Computed values

compound	symmetry	functional	density ρ [g cm⁻³]	cohesive energy of the solid [eV/atom]	DOS(EF) [per eV per atom]
HfIrSi	Pnma	r2SCAN	14.07	7.21	0.58